Relaxed structures from a DFT study of the reaction O-AlBr2* + H2O → O-AlBr(OH)* + HBr (co-reactant's ligand exchange; following O-H* + AlBr3 → O-AlBr2* + HBr; the grafted Al is bonded to one O and two OH of the surface) on hydroxylated α-Al2O3(0001), with 15.3 bridging OH per nm²

They can include metastable forms and reference structures, such as a clean host or a free molecule. Learned potentials proposed many of the starting structures, and made any amorphous part.

A slab (Al50Br2H22O85), relaxed in r2SCAN+rVV10 with the first 35 atoms held:
159
Lattice="12.5758 0 0 -6.2879 10.891 0 0 0 22.5" pbc="T T F"
Al 0.001 0 6
Al 8.085 1.556 6
Al 3.594 3.112 6
Al -0.897 4.668 6
Al 7.187 6.224 6
Al 2.696 7.78 6
Al -1.796 9.335 6
O 11.002 0.59 6.137
O 1.299 1.069 6.137
O 3.871 1.453 6.137
O 6.511 2.146 6.137
O 9.383 2.625 6.137
O -0.621 3.009 6.137
O 2.019 3.702 6.137
O 4.892 4.181 6.137
O 7.464 4.565 6.137
O -2.472 5.258 6.137
O 0.401 5.737 6.137
O 2.972 6.121 6.137
O 5.612 6.814 6.137
O -4.091 7.293 6.137
O -1.519 7.677 6.137
O 1.121 8.369 6.137
O 3.994 8.848 6.137
O 6.565 9.233 6.137
O -3.37 9.925 6.137
O -0.498 10.404 6.137
O 2.074 10.789 6.137
Al 5.391 1.038 7.002
Al 0.899 2.594 7.002
Al 8.984 4.149 7.002
Al 4.492 5.705 7.002
Al 0.001 7.261 7.002
Al -4.49 8.817 7.002
Al 3.594 10.373 7.002
Al 2.696 0.521 7.282
Al 10.781 2.076 7.283
Al 6.287 3.629 7.28
Al 1.796 5.184 7.282
Al -2.69 6.742 7.281
Al 5.389 8.301 7.279
Al 0.896 9.854 7.279
O 4.274 0.061 8.277
O 6.79 0.554 8.27
O 9.6 0.933 8.279
O -0.217 1.623 8.281
O 2.295 2.118 8.279
O 5.105 2.488 8.272
O 7.869 3.181 8.283
O 10.382 3.672 8.279
O 0.616 4.042 8.279
O 3.377 4.736 8.28
O 5.891 5.236 8.281
O 8.698 5.6 8.282
O -1.116 6.287 8.279
O 1.399 6.779 8.272
O 4.211 7.16 8.283
O 6.964 7.845 8.289
O -3.097 8.336 8.281
O -0.287 8.71 8.271
O 2.487 9.402 8.278
O 4.995 9.894 8.285
O -4.776 10.267 8.28
Al 8.084 1.548 9.146
Al 7.19 6.223 9.138
Al 2.688 7.777 9.135
Al 0.004 0.01 9.152
Al 3.594 3.108 9.16
Al -0.892 4.666 9.16
Al -1.791 9.33 9.154
Al 5.374 1.029 9.605
Al 0.904 2.605 9.623
Al 8.986 4.146 9.612
Al 4.474 5.707 9.611
Al -0.004 7.251 9.616
Al -4.483 8.824 9.609
Al 3.592 10.377 9.615
O 3.862 1.68 10.448
O 6.703 2.019 10.432
O 4.716 4.08 10.438
O 1.304 8.281 10.427
O 8.363 0.121 10.464
O 11.188 0.475 10.476
O 1.113 0.966 10.47
O 9.198 2.52 10.467
O -0.62 3.229 10.473
O 2.211 3.603 10.479
O 7.438 4.793 10.472
O -2.293 5.143 10.467
O 0.214 5.619 10.46
O 2.972 6.36 10.463
O 5.772 6.705 10.517
O 8.288 7.183 10.47
O -1.525 7.898 10.459
O 3.816 8.74 10.487
O 6.573 9.454 10.47
O -3.189 9.814 10.47
O -0.688 10.296 10.459
Al 6.268 3.582 11.321
Al 2.707 0.533 11.4
Al 10.782 2.079 11.402
Al -2.682 6.737 11.388
Al 5.402 8.325 11.353
Al 0.891 9.861 11.39
Al 1.822 5.182 11.45
Al -0.014 0.034 11.727
Al 8.063 1.582 11.722
Al -0.899 4.687 11.735
Al 7.181 6.231 11.7
Al 2.625 7.791 11.68
Al -1.823 9.358 11.729
Al 3.571 3.169 11.751
O 5.136 2.657 12.497
O 1.479 6.694 12.517
O 6.928 0.459 12.585
O 9.596 1.108 12.575
O -0.429 1.538 12.637
O 2.453 2.007 12.609
O 7.642 3.138 12.576
O -2.049 3.563 12.606
H 8.413 3.73 12.595
O 0.627 4.222 12.603
O 3.25 4.705 12.612
O 8.694 5.756 12.563
O -1.331 6.211 12.62
H -0.566 6.814 12.639
O 6.782 7.757 12.642
O -2.956 8.218 12.603
O -0.278 8.889 12.556
O 2.274 9.31 12.607
O 5.144 9.753 12.605
H 2.994 9.961 12.631
O -4.773 10.433 12.581
O -2.223 10.878 12.619
H 4.812 0.609 12.65
H 0.317 2.161 12.685
O 5.994 5.171 12.708
O 4.149 7.318 12.717
H 7.535 8.381 12.664
H 5.307 2.811 13.442
H 6.478 4.688 13.404
H -2.579 7.944 13.443
H 7.202 0.239 13.477
H 9.758 1.339 13.489
H 2.8 1.792 13.479
H -1.695 3.308 13.461
H 0.825 4.474 13.509
H 8.917 5.913 13.479
H 1.648 6.581 13.474
H 4.075 7.945 13.453
H -0.075 9.05 13.478
H 5.512 9.547 13.468
H -4.597 10.716 13.479
Al 4.311 5.618 13.686
H 6.235 7.211 14.101
O 5.553 6.859 14.74
Br 5.17 3.88 15.379
Br 2.582 6.293 15.368
H 5.959 6.376 15.471

A slab (Al50BrH21O85), relaxed in r2SCAN+rVV10 with the first 35 atoms held:
157
Lattice="12.5758 0 0 -6.2879 10.891 0 0 0 22.5" pbc="T T F"
Al 0.001 0 6
Al 8.085 1.556 6
Al 3.594 3.112 6
Al -0.897 4.668 6
Al 7.187 6.224 6
Al 2.696 7.78 6
Al -1.796 9.335 6
O 11.002 0.59 6.137
O 1.299 1.069 6.137
O 3.871 1.453 6.137
O 6.511 2.146 6.137
O 9.383 2.625 6.137
O -0.621 3.009 6.137
O 2.019 3.702 6.137
O 4.892 4.181 6.137
O 7.464 4.565 6.137
O -2.472 5.258 6.137
O 0.401 5.737 6.137
O 2.972 6.121 6.137
O 5.612 6.814 6.137
O -4.091 7.293 6.137
O -1.519 7.677 6.137
O 1.121 8.369 6.137
O 3.994 8.848 6.137
O 6.565 9.233 6.137
O -3.37 9.925 6.137
O -0.498 10.404 6.137
O 2.074 10.789 6.137
Al 5.391 1.038 7.002
Al 0.899 2.594 7.002
Al 8.984 4.149 7.002
Al 4.492 5.705 7.002
Al 0.001 7.261 7.002
Al -4.49 8.817 7.002
Al 3.594 10.373 7.002
Al 2.696 0.521 7.281
Al 10.78 2.076 7.283
Al 6.288 3.629 7.281
Al 1.795 5.185 7.281
Al -2.692 6.742 7.28
Al 5.39 8.3 7.28
Al 0.897 9.854 7.281
O 4.276 0.064 8.28
O 6.79 0.557 8.275
O 9.599 0.932 8.28
O -0.218 1.622 8.281
O 2.297 2.115 8.276
O 5.105 2.489 8.276
O 7.866 3.18 8.285
O 10.38 3.671 8.279
O 0.613 4.043 8.277
O 3.376 4.736 8.281
O 5.89 5.233 8.278
O 8.697 5.6 8.279
O -1.115 6.288 8.28
O 1.399 6.779 8.275
O 4.208 7.159 8.282
O 6.967 7.846 8.283
O -3.092 8.339 8.278
O -0.283 8.711 8.274
O 2.486 9.4 8.283
O 4.993 9.893 8.284
O -4.774 10.269 8.277
Al 7.188 6.224 9.139
Al 2.69 7.775 9.141
Al 0.004 0.006 9.151
Al 8.086 1.55 9.152
Al 3.591 3.109 9.156
Al -0.896 4.666 9.156
Al -1.789 9.332 9.154
Al 5.379 1.033 9.61
Al 0.896 2.6 9.617
Al 8.979 4.15 9.614
Al 4.478 5.706 9.608
Al -0.002 7.255 9.615
Al -4.481 8.826 9.605
Al 3.592 10.373 9.618
O 4.711 4.08 10.447
O 1.31 8.271 10.441
O 8.363 0.121 10.466
O 11.185 0.475 10.474
O 1.111 0.967 10.468
O 3.869 1.681 10.462
O 6.692 2.026 10.457
O 9.191 2.521 10.468
O -0.627 3.231 10.467
O 2.203 3.593 10.465
O 7.443 4.798 10.473
O -2.295 5.147 10.467
O 0.213 5.624 10.464
O 2.973 6.354 10.471
O 5.778 6.707 10.49
O 8.299 7.189 10.456
O -1.52 7.901 10.46
O 3.822 8.733 10.494
O 6.574 9.465 10.455
O -3.184 9.816 10.468
O -0.682 10.297 10.463
Al 6.269 3.602 11.348
Al 2.7 0.523 11.397
Al 10.776 2.078 11.398
Al 1.802 5.174 11.431
Al -2.683 6.744 11.391
Al 5.425 8.322 11.357
Al 0.902 9.856 11.391
Al 12.554 0.031 11.727
Al 8.058 1.588 11.731
Al 3.559 3.146 11.735
Al -0.919 4.688 11.729
Al 7.189 6.267 11.698
Al 2.648 7.783 11.693
Al -1.814 9.361 11.728
O 6.936 0.45 12.598
O 9.595 1.106 12.573
O -0.435 1.54 12.634
O 2.442 1.994 12.607
O 5.114 2.711 12.571
O 7.64 3.141 12.593
O 10.514 3.562 12.601
H 8.406 3.739 12.615
O 0.606 4.211 12.588
O 3.181 4.673 12.587
O 8.694 5.771 12.567
O -1.327 6.213 12.621
O 1.504 6.686 12.556
H -0.566 6.818 12.637
O 6.767 7.777 12.603
O -2.947 8.226 12.6
H 7.513 8.4 12.649
O -0.27 8.886 12.56
O 2.288 9.301 12.613
O 5.142 9.753 12.608
H 3.017 9.943 12.642
O -4.775 10.432 12.571
O -2.22 10.88 12.625
H 4.815 0.61 12.666
H 0.313 2.161 12.674
O 6.005 5.201 12.659
O 4.206 7.278 12.724
H 6.454 4.791 13.421
H -2.582 7.954 13.446
H 5.557 9.491 13.435
H 7.257 0.202 13.467
H 9.773 1.326 13.487
H 2.814 1.749 13.458
H 5.228 3.008 13.49
H -1.71 3.307 13.456
H 0.801 4.457 13.493
H 8.857 6.004 13.481
H 1.708 6.582 13.499
H 4.135 7.874 13.487
H -0.078 9.07 13.479
H -4.6 10.687 13.477
Al 4.315 5.529 13.567
O 5.088 4.458 14.759
Br 3.006 6.634 15.424
H 4.736 4.475 15.649

A slab (Al50BrH21O85), relaxed in r2SCAN+rVV10 with the first 35 atoms held:
157
Lattice="12.5758 0 0 -6.2879 10.891 0 0 0 22.5" pbc="T T F"
Al 0.001 0 6
Al 8.085 1.556 6
Al 3.594 3.112 6
Al -0.897 4.668 6
Al 7.187 6.224 6
Al 2.696 7.78 6
Al -1.796 9.335 6
O 11.002 0.59 6.137
O 1.299 1.069 6.137
O 3.871 1.453 6.137
O 6.511 2.146 6.137
O 9.383 2.625 6.137
O -0.621 3.009 6.137
O 2.019 3.702 6.137
O 4.892 4.181 6.137
O 7.464 4.565 6.137
O -2.472 5.258 6.137
O 0.401 5.737 6.137
O 2.972 6.121 6.137
O 5.612 6.814 6.137
O -4.091 7.293 6.137
O -1.519 7.677 6.137
O 1.121 8.369 6.137
O 3.994 8.848 6.137
O 6.565 9.233 6.137
O -3.37 9.925 6.137
O -0.498 10.404 6.137
O 2.074 10.789 6.137
Al 5.391 1.038 7.002
Al 0.899 2.594 7.002
Al 8.984 4.149 7.002
Al 4.492 5.705 7.002
Al 0.001 7.261 7.002
Al -4.49 8.817 7.002
Al 3.594 10.373 7.002
Al 2.696 0.519 7.281
Al 10.78 2.076 7.282
Al 6.288 3.63 7.28
Al 1.795 5.185 7.281
Al -2.692 6.743 7.282
Al 5.391 8.3 7.279
Al 0.897 9.854 7.281
O 4.277 0.063 8.282
O 6.79 0.557 8.277
O 9.599 0.935 8.282
O -0.217 1.622 8.28
O 2.297 2.115 8.275
O 5.106 2.488 8.278
O 7.865 3.176 8.285
O 10.378 3.669 8.281
O 0.612 4.043 8.275
O 3.377 4.736 8.28
O 5.89 5.231 8.277
O 8.694 5.596 8.281
O -1.115 6.289 8.278
O 1.401 6.781 8.273
O 4.209 7.159 8.28
O 6.966 7.846 8.279
O -3.092 8.34 8.277
O -0.282 8.712 8.276
O 2.487 9.402 8.284
O 4.993 9.895 8.284
O -4.773 10.269 8.275
Al 8.085 1.551 9.147
Al 7.185 6.226 9.142
Al 2.692 7.776 9.139
Al 0.007 0.006 9.151
Al 3.59 3.108 9.151
Al -0.898 4.667 9.154
Al -1.79 9.33 9.161
Al 5.377 1.029 9.611
Al 0.894 2.6 9.615
Al 8.978 4.153 9.618
Al 4.483 5.707 9.606
Al -0.003 7.258 9.615
Al -4.479 8.823 9.606
Al 3.598 10.374 9.618
O 4.707 4.079 10.448
O 8.299 7.183 10.445
O 1.314 8.272 10.442
O 8.366 0.122 10.467
O 11.183 0.483 10.478
O 1.11 0.968 10.467
O 3.867 1.679 10.463
O 6.689 2.022 10.468
O 9.181 2.527 10.483
O -0.625 3.234 10.466
O 2.202 3.594 10.46
O 7.436 4.772 10.478
O -2.289 5.148 10.464
O 0.226 5.625 10.455
O 2.978 6.356 10.469
O 5.785 6.699 10.483
O -1.519 7.903 10.461
O 3.829 8.733 10.494
O 6.575 9.468 10.45
O -3.183 9.816 10.468
O -0.681 10.3 10.47
Al 6.251 3.598 11.346
Al 2.697 0.517 11.396
Al 10.78 2.094 11.405
Al 1.81 5.18 11.425
Al -2.685 6.741 11.414
Al 5.441 8.315 11.351
Al 0.9 9.855 11.388
Al 12.549 0.036 11.728
Al 8.077 1.578 11.718
Al 3.542 3.14 11.725
Al -0.897 4.703 11.721
Al 7.221 6.254 11.701
Al 2.658 7.787 11.691
Al -1.818 9.349 11.743
O 6.964 0.448 12.627
O 9.607 1.115 12.579
O -0.437 1.549 12.635
O 2.431 1.991 12.604
O 5.084 2.716 12.595
O 7.625 3.118 12.623
O -2.06 3.598 12.591
O 0.62 4.213 12.582
O 3.187 4.673 12.581
O 8.713 5.818 12.601
O -1.297 6.224 12.603
O 1.518 6.69 12.557
H -0.544 6.837 12.618
O 6.776 7.771 12.586
O -2.967 8.223 12.582
H 7.533 8.38 12.648
O -0.264 8.892 12.559
O 2.299 9.306 12.613
O 5.148 9.748 12.61
H 3.038 9.936 12.634
O -4.78 10.436 12.569
O -2.226 10.876 12.63
H 4.807 0.606 12.681
H 0.314 2.166 12.679
H 8.943 4.88 12.693
O 6.012 5.211 12.66
O 4.213 7.277 12.719
H 7.356 0.115 13.439
H 7.197 2.87 13.447
H 6.494 4.901 13.445
H -2.743 7.874 13.448
H 5.578 9.482 13.428
H 9.807 1.335 13.488
H 2.806 1.743 13.452
H 5.098 3.088 13.501
H -1.749 3.375 13.471
H 0.805 4.466 13.488
H 1.717 6.581 13.499
H 4.158 7.879 13.478
H -0.09 9.052 13.486
H -4.6 10.677 13.477
Al 4.322 5.529 13.56
O 5.09 4.395 14.724
Br 3.067 6.609 15.433
H 4.729 4.391 15.612

A slab (Al50BrH21O85), relaxed in r2SCAN+rVV10 with the first 35 atoms held:
157
Lattice="12.5758 0 0 -6.2879 10.891 0 0 0 22.5" pbc="T T F"
Al 0.001 0 6
Al 8.085 1.556 6
Al 3.594 3.112 6
Al -0.897 4.668 6
Al 7.187 6.224 6
Al 2.696 7.78 6
Al -1.796 9.335 6
O 11.002 0.59 6.137
O 1.299 1.069 6.137
O 3.871 1.453 6.137
O 6.511 2.146 6.137
O 9.383 2.625 6.137
O -0.621 3.009 6.137
O 2.019 3.702 6.137
O 4.892 4.181 6.137
O 7.464 4.565 6.137
O -2.472 5.258 6.137
O 0.401 5.737 6.137
O 2.972 6.121 6.137
O 5.612 6.814 6.137
O -4.091 7.293 6.137
O -1.519 7.677 6.137
O 1.121 8.369 6.137
O 3.994 8.848 6.137
O 6.565 9.233 6.137
O -3.37 9.925 6.137
O -0.498 10.404 6.137
O 2.074 10.789 6.137
Al 5.391 1.038 7.002
Al 0.899 2.594 7.002
Al 8.984 4.149 7.002
Al 4.492 5.705 7.002
Al 0.001 7.261 7.002
Al -4.49 8.817 7.002
Al 3.594 10.373 7.002
Al 2.696 0.521 7.281
Al 10.78 2.076 7.283
Al 6.288 3.629 7.28
Al 1.796 5.185 7.281
Al -2.692 6.742 7.281
Al 5.39 8.3 7.279
Al 0.897 9.854 7.281
O 4.276 0.064 8.28
O 6.79 0.557 8.275
O 9.599 0.932 8.28
O -0.218 1.622 8.281
O 2.297 2.115 8.276
O 5.105 2.489 8.275
O 7.866 3.18 8.285
O 10.38 3.671 8.279
O 0.613 4.043 8.277
O 3.376 4.736 8.28
O 5.89 5.233 8.278
O 8.697 5.6 8.279
O -1.115 6.288 8.28
O 1.4 6.779 8.275
O 4.208 7.159 8.282
O 6.967 7.846 8.283
O -3.092 8.339 8.278
O -0.283 8.711 8.274
O 2.487 9.4 8.283
O 4.993 9.893 8.284
O -4.774 10.269 8.277
Al 7.188 6.224 9.139
Al 2.691 7.775 9.141
Al 0.004 0.006 9.151
Al 8.086 1.55 9.152
Al 3.591 3.109 9.156
Al -0.896 4.666 9.157
Al -1.789 9.332 9.154
Al 5.38 1.032 9.61
Al 0.896 2.6 9.617
Al 8.979 4.15 9.614
Al 4.479 5.706 9.608
Al -0.001 7.255 9.615
Al -4.481 8.826 9.605
Al 3.592 10.373 9.618
O 4.711 4.08 10.447
O 1.31 8.271 10.441
O 8.363 0.121 10.466
O 11.185 0.475 10.475
O 1.111 0.967 10.468
O 3.869 1.68 10.462
O 6.692 2.026 10.456
O 9.192 2.521 10.467
O -0.627 3.23 10.467
O 2.203 3.593 10.464
O 7.443 4.798 10.473
O -2.295 5.147 10.467
O 0.214 5.624 10.464
O 2.973 6.354 10.471
O 5.778 6.708 10.489
O 8.3 7.189 10.456
O -1.52 7.901 10.46
O 3.823 8.733 10.494
O 6.574 9.465 10.455
O -3.183 9.816 10.468
O -0.682 10.297 10.463
Al 6.269 3.602 11.348
Al 2.7 0.523 11.396
Al 10.776 2.077 11.398
Al 1.803 5.174 11.43
Al -2.683 6.744 11.39
Al 5.426 8.322 11.356
Al 0.902 9.856 11.392
Al 12.554 0.031 11.727
Al 8.058 1.588 11.73
Al 3.559 3.146 11.735
Al -0.919 4.688 11.729
Al 7.189 6.267 11.698
Al 2.648 7.783 11.693
Al -1.814 9.361 11.728
O 6.935 0.45 12.597
O 9.595 1.106 12.573
O -0.434 1.539 12.634
O 2.442 1.994 12.607
O 5.114 2.711 12.571
O 7.64 3.141 12.593
O 10.514 3.562 12.601
H 8.407 3.739 12.615
O 0.606 4.21 12.588
O 3.18 4.673 12.588
O 8.694 5.77 12.567
O -1.327 6.213 12.621
O 1.505 6.686 12.556
H -0.565 6.818 12.637
O 6.768 7.777 12.603
O -2.946 8.226 12.601
H 7.514 8.401 12.65
O -0.27 8.886 12.559
O 2.288 9.301 12.613
O 5.143 9.752 12.608
H 3.017 9.943 12.642
O -4.775 10.432 12.571
O -2.219 10.88 12.625
H 4.816 0.61 12.666
H 0.313 2.161 12.674
O 6.006 5.201 12.659
O 4.206 7.278 12.723
H 6.455 4.791 13.42
H -2.581 7.954 13.446
H 5.557 9.491 13.435
H 7.253 0.205 13.468
H 9.772 1.326 13.487
H 2.816 1.748 13.457
H 5.227 3.009 13.49
H -1.709 3.306 13.456
H 0.801 4.457 13.493
H 8.856 6.005 13.481
H 1.709 6.582 13.499
H 4.136 7.875 13.486
H -0.077 9.068 13.479
H -4.601 10.688 13.477
Al 4.316 5.529 13.568
O 5.087 4.456 14.759
Br 3.009 6.634 15.424
H 4.734 4.472 15.649

A slab (Al50Br2H22O85), relaxed in r2SCAN+rVV10 with the first 35 atoms held:
159
Lattice="12.5758 0 0 -6.2879 10.891 0 0 0 22.5" pbc="T T F"
Al 0.001 0 6
Al 8.085 1.556 6
Al 3.594 3.112 6
Al -0.897 4.668 6
Al 7.187 6.224 6
Al 2.696 7.78 6
Al -1.796 9.335 6
O 11.002 0.59 6.137
O 1.299 1.069 6.137
O 3.871 1.453 6.137
O 6.511 2.146 6.137
O 9.383 2.625 6.137
O -0.621 3.009 6.137
O 2.019 3.702 6.137
O 4.892 4.181 6.137
O 7.464 4.565 6.137
O -2.472 5.258 6.137
O 0.401 5.737 6.137
O 2.972 6.121 6.137
O 5.612 6.814 6.137
O -4.091 7.293 6.137
O -1.519 7.677 6.137
O 1.121 8.369 6.137
O 3.994 8.848 6.137
O 6.565 9.233 6.137
O -3.37 9.925 6.137
O -0.498 10.404 6.137
O 2.074 10.789 6.137
Al 5.391 1.038 7.002
Al 0.899 2.594 7.002
Al 8.984 4.149 7.002
Al 4.492 5.705 7.002
Al 0.001 7.261 7.002
Al -4.49 8.817 7.002
Al 3.594 10.373 7.002
Al 2.696 0.521 7.282
Al 10.781 2.076 7.283
Al 6.287 3.629 7.28
Al 1.796 5.184 7.282
Al -2.691 6.742 7.281
Al 5.389 8.301 7.279
Al 0.896 9.854 7.279
O 4.274 0.061 8.276
O 6.79 0.553 8.269
O 9.6 0.932 8.278
O -0.217 1.624 8.281
O 2.295 2.118 8.278
O 5.106 2.489 8.272
O 7.869 3.181 8.283
O 10.382 3.672 8.28
O 0.615 4.044 8.279
O 3.377 4.736 8.28
O 5.892 5.236 8.281
O 8.698 5.6 8.283
O -1.116 6.287 8.28
O 1.398 6.779 8.271
O 4.212 7.16 8.283
O 6.964 7.845 8.289
O -3.097 8.336 8.281
O -0.287 8.709 8.272
O 2.487 9.401 8.278
O 4.995 9.894 8.285
O -4.776 10.267 8.28
Al 8.085 1.547 9.146
Al 7.19 6.223 9.139
Al 2.687 7.776 9.133
Al 0.004 0.011 9.151
Al 3.594 3.107 9.16
Al -0.892 4.666 9.16
Al -1.792 9.33 9.154
Al 5.374 1.029 9.606
Al 0.905 2.607 9.623
Al 8.986 4.146 9.613
Al 4.474 5.706 9.61
Al -0.005 7.252 9.616
Al -4.483 8.825 9.61
Al 3.593 10.377 9.613
O 3.86 1.679 10.444
O 6.705 2.016 10.433
O 4.716 4.082 10.44
O 1.304 8.277 10.429
O 8.366 0.118 10.462
O 11.189 0.477 10.473
O 1.114 0.968 10.47
O 9.198 2.519 10.466
O -0.621 3.231 10.471
O 2.211 3.605 10.479
O 7.439 4.792 10.474
O -2.295 5.145 10.469
O 0.215 5.622 10.464
O 2.97 6.359 10.46
O 5.773 6.703 10.518
O 8.286 7.184 10.472
O -1.526 7.898 10.461
O 3.817 8.739 10.484
O 6.573 9.456 10.47
O -3.189 9.814 10.47
O -0.687 10.295 10.459
Al 6.27 3.578 11.324
Al 2.709 0.536 11.402
Al 10.782 2.08 11.4
Al -2.684 6.738 11.393
Al 5.401 8.325 11.356
Al 0.893 9.857 11.387
Al 1.822 5.184 11.451
Al -0.012 0.037 11.723
Al 8.064 1.577 11.721
Al -0.903 4.689 11.734
Al 7.179 6.233 11.701
Al 2.633 7.786 11.678
Al -1.822 9.359 11.729
Al 3.569 3.172 11.751
O 5.137 2.648 12.483
O 1.487 6.693 12.531
O 6.938 0.448 12.59
O 9.599 1.107 12.574
O -0.429 1.54 12.635
O 2.456 2.01 12.611
O 7.646 3.132 12.581
O -2.052 3.564 12.604
H 8.421 3.721 12.598
O 0.624 4.219 12.598
O 3.242 4.714 12.613
O 8.688 5.762 12.57
O -1.331 6.211 12.622
H -0.57 6.819 12.641
O 6.776 7.766 12.643
O -2.957 8.221 12.604
O -0.277 8.886 12.557
O 2.282 9.305 12.604
O 5.139 9.762 12.6
H 3.004 9.954 12.626
O -4.775 10.437 12.583
O -2.222 10.878 12.619
H 4.809 0.612 12.657
H 0.319 2.162 12.68
O 6.004 5.146 12.71
O 4.175 7.307 12.702
H 7.536 8.383 12.662
H 5.274 2.79 13.438
H 6.517 4.689 13.4
H 4.05 7.915 13.448
H -2.587 7.95 13.448
H 7.255 0.195 13.46
H 9.758 1.343 13.488
H 2.805 1.816 13.486
H -1.703 3.31 13.461
H 0.819 4.454 13.508
H 8.879 5.942 13.49
H 1.678 6.604 13.482
H -0.083 9.062 13.478
H 5.513 9.565 13.462
H -4.595 10.733 13.476
Al 4.35 5.575 13.687
H 6.211 7.256 14.104
O 5.747 6.633 14.733
Br 4.811 3.765 15.337
Br 2.757 6.644 15.394
H 5.362 7.089 15.491

A slab (Al50Br2H22O85), relaxed in r2SCAN+rVV10 with the first 35 atoms held:
159
Lattice="12.5758 0 0 -6.2879 10.891 0 0 0 22.5" pbc="T T F"
Al 0.001 0 6
Al 8.085 1.556 6
Al 3.594 3.112 6
Al -0.897 4.668 6
Al 7.187 6.224 6
Al 2.696 7.78 6
Al -1.796 9.335 6
O 11.002 0.59 6.137
O 1.299 1.069 6.137
O 3.871 1.453 6.137
O 6.511 2.146 6.137
O 9.383 2.625 6.137
O -0.621 3.009 6.137
O 2.019 3.702 6.137
O 4.892 4.181 6.137
O 7.464 4.565 6.137
O -2.472 5.258 6.137
O 0.401 5.737 6.137
O 2.972 6.121 6.137
O 5.612 6.814 6.137
O -4.091 7.293 6.137
O -1.519 7.677 6.137
O 1.121 8.369 6.137
O 3.994 8.848 6.137
O 6.565 9.233 6.137
O -3.37 9.925 6.137
O -0.498 10.404 6.137
O 2.074 10.789 6.137
Al 5.391 1.038 7.002
Al 0.899 2.594 7.002
Al 8.984 4.149 7.002
Al 4.492 5.705 7.002
Al 0.001 7.261 7.002
Al -4.49 8.817 7.002
Al 3.594 10.373 7.002
Al 2.696 0.52 7.281
Al 10.781 2.076 7.282
Al 6.288 3.63 7.279
Al 1.795 5.185 7.282
Al -2.692 6.742 7.282
Al 5.391 8.301 7.28
Al 0.897 9.853 7.279
O 4.277 0.062 8.279
O 6.791 0.554 8.271
O 9.6 0.933 8.278
O -0.217 1.624 8.281
O 2.296 2.117 8.276
O 5.106 2.489 8.275
O 7.866 3.181 8.284
O 10.38 3.671 8.278
O 0.614 4.044 8.28
O 3.376 4.736 8.282
O 5.889 5.234 8.28
O 8.693 5.598 8.283
O -1.113 6.288 8.279
O 1.401 6.78 8.274
O 4.209 7.159 8.283
O 6.965 7.845 8.286
O -3.094 8.336 8.28
O -0.284 8.71 8.275
O 2.486 9.402 8.281
O 4.994 9.895 8.283
O -4.773 10.269 8.276
Al 8.088 1.549 9.143
Al 7.185 6.226 9.149
Al 2.689 7.778 9.138
Al 0.008 0.008 9.151
Al 3.591 3.107 9.154
Al -0.897 4.668 9.158
Al -1.791 9.327 9.158
Al 5.376 1.023 9.603
Al 0.898 2.604 9.621
Al 8.984 4.154 9.612
Al 4.477 5.71 9.607
Al -0.005 7.254 9.617
Al -4.48 8.823 9.61
Al 3.598 10.376 9.615
O 6.702 2.012 10.438
O 4.713 4.086 10.449
O 1.309 8.27 10.441
O 8.366 0.118 10.465
O 11.187 0.482 10.473
O 1.115 0.972 10.469
O 3.866 1.681 10.452
O 9.191 2.52 10.466
O -0.626 3.234 10.47
O 2.209 3.598 10.475
O 7.426 4.79 10.477
O -2.289 5.153 10.456
O 0.221 5.626 10.468
O 2.973 6.352 10.474
O 5.776 6.701 10.502
O 8.292 7.181 10.462
O -1.521 7.899 10.464
O 3.822 8.736 10.484
O 6.575 9.47 10.452
O -3.183 9.816 10.466
O -0.68 10.296 10.464
Al 6.273 3.578 11.298
Al 2.705 0.524 11.4
Al 10.782 2.084 11.407
Al 1.808 5.176 11.441
Al -2.689 6.74 11.412
Al 5.426 8.33 11.353
Al 0.9 9.854 11.391
Al -0.017 0.041 11.727
Al 8.068 1.571 11.717
Al 3.567 3.146 11.736
Al -0.912 4.694 11.728
Al 7.184 6.274 11.725
Al 2.65 7.79 11.684
Al -1.815 9.353 11.734
O 5.147 2.69 12.503
H 8.438 3.737 12.462
O 8.692 5.792 12.549
O 6.941 0.457 12.603
O 9.597 1.116 12.577
O -0.437 1.546 12.633
O 2.46 1.999 12.612
O 7.66 3.157 12.567
O 10.492 3.583 12.57
O 0.614 4.213 12.588
O 3.207 4.669 12.617
O -1.324 6.211 12.622
O 1.524 6.687 12.566
H -0.574 6.828 12.647
O 6.761 7.797 12.599
O -2.957 8.233 12.59
H 7.519 8.406 12.649
O -0.265 8.887 12.561
O 2.291 9.307 12.607
O 5.138 9.768 12.602
H 3.025 9.942 12.636
O -4.773 10.443 12.571
O -2.214 10.878 12.62
H 4.827 0.6 12.653
H 0.298 2.179 12.688
O 4.217 7.297 12.682
O 5.998 5.239 12.77
H 5.309 2.837 13.449
H 4.157 7.891 13.45
H 5.547 9.509 13.433
H 7.273 0.194 13.465
H 9.801 1.303 13.493
H 2.811 1.766 13.475
H -1.902 3.427 13.499
H 0.786 4.434 13.504
H 6.503 4.792 13.471
H 8.879 5.598 13.476
H 1.719 6.6 13.51
H -2.689 7.938 13.463
H -0.088 9.069 13.484
H -4.599 10.688 13.48
Al 4.317 5.572 13.577
H 8.139 3.64 14.412
O 8.658 4.258 14.954
Br 5.182 3.99 15.367
Br 3.185 6.75 15.391
H 8.094 4.417 15.719
